DFT results

Calculations on an O atom (bonded to 5 Zn at 1.98 to 2.20 Å) in amorphous Ga-Zn oxide (Ga:Zn = 1:5) (defect-free, quenched sample 7) with HSE06 on r2SCAN geometries (remark: such values missed their lab check; a learned potential made the glass) yield a ¹⁷O C_Q of 2.31 MHz.